Calculated properties

BaBi4CaMn4 (space group Pm) was studied in optB88-vdW (remark: not the ground state), where its D(E) averaged from about 0.4 eV below to about 0.4 eV above E_F equals 0.743 states/eV per atom, its spin polarization P close to the Fermi level equals -20.18 % and its maximum local spin moment equals 3.832 μB.

Within DFT-r2SCAN, Ni substituting for Ag (site 2 of 3) in Ag5Cu4 (space group C2/m) (1 in 20) is found to have a D(E) averaged from about 0.4 eV below to about 0.4 eV above E_F of 0.316 states/eV per atom.

Bi replacing Se (Bi_Se) in CuGePSe (space group R3m) (1 in 13) was studied in DFT-PBEsol, where its D(E) averaged from about 0.4 eV below to about 0.4 eV above E_F equals 0.252 states/eV per atom.

Within HSE12s, I substituting for S in TiS (space group P-6m2) (1 in 27) is found to have a D(E) averaged from about 0.4 eV below to about 0.4 eV above E_F of 0.170 states/eV per atom.

PrScPt2Ge2 (space group C2/m) was studied in DFT-PBEsol, where its D(E) averaged from about 0.4 eV below to about 0.4 eV above E_F equals 1.313 states/eV per atom, its spin polarization P close to the Fermi level equals 67.15 % and its maximum local spin moment equals 1.911 μB.

As replacing Ti (As_Ti) in delta′-dititanium nitride (space group I4_1/amd) (1 in 20) was studied in DFT-r2SCAN, where its D(E) averaged from about 0.4 eV below to about 0.4 eV above E_F equals 0.504 states/eV per atom.

Within HSE12, Si replacing Ga (Si_Ga) in AuGaZr6 (space group Pm-3) (1 in 4) is found to have a D(E) averaged from about 0.4 eV below to about 0.4 eV above E_F of 0.611 states/eV per atom.

Zr substituting for Ta (site 2 of 2) in Ti3Ta2NbRu6 (space group P4mm) (1 in 4) was studied in SCAN, where its D(E) averaged from about 0.4 eV below to about 0.4 eV above E_F equals 0.944 states/eV per atom.

Li replacing Cu (Li_Cu) (next to 8 Al, 5 Cu and 1 Ir) in Al8Co4Cu3Ir (space group Pmm2) (1 in 6) was studied in DFT-PBEsol, where its D(E) averaged from about 0.4 eV below to about 0.4 eV above E_F equals 0.394 states/eV per atom, its spin polarization P close to the Fermi level equals 3.60 % and its maximum local spin moment equals 0.319 μB.

AuHf4Ir (space group P4/mmm) was studied in DFT-PBEsol, where its D(E) averaged from about 0.4 eV below to about 0.4 eV above E_F equals 0.582 states/eV per atom.

Within DFT-HSE06, Fe substituting for Ru in RuSn2 (space group I4/mcm) (25% Fe) is found to have a D(E) averaged from about 0.4 eV below to about 0.4 eV above E_F of 0.301 states/eV per atom, a spin polarization P close to the Fermi level of -12.06 %, a cell spin magnetic moment of 2.98 μB and a maximum local spin moment of 3.042 μB.

Within DFT-PBEsol, Fe replacing In (Fe_In) (next to 2 N) in As4In5N (space group Imm2) (1 in 15) (remark: doubtful: it relaxed to a cell whose proportions differ from the given one's by over 8%) is found to have a D(E) averaged from about 0.4 eV below to about 0.4 eV above E_F of 0.209 states/eV per atom, a spin polarization P close to the Fermi level of -0.47 %, a cell spin magnetic moment of 3.972 μB and a maximum local spin moment of 3.041 μB.

Within DFT (LDA), the neutral P vacancy (V_P) (site 1 of 2) in ZrP (zirconium monophosphide) (space group R3m) (28-atom cell) is found to have a D(E) averaged from about 0.4 eV below to about 0.4 eV above E_F of 0.404 states/eV per atom.

As substituting for Co in Co2AlSi2 (space group P-3m1) (8.33% As) was studied in optB88-vdW, where its D(E) averaged from about 0.4 eV below to about 0.4 eV above E_F equals 0.294 states/eV per atom.

A neutral Ni-on-Au antisite defect (Ni_Au) (next to 8 Au and 4 Ni) in Au2MoNi (space group P4mm) (32-atom cell) was studied in DFT-HSE06, where its D(E) averaged from about 0.4 eV below to about 0.4 eV above E_F equals 0.544 states/eV per atom.

Mg replacing Sc (Mg_Sc) in NiScTi (space group P-62m) (1 in 9) was studied in DFT-PBEsol, where its D(E) averaged from about 0.4 eV below to about 0.4 eV above E_F equals 0.934 states/eV per atom.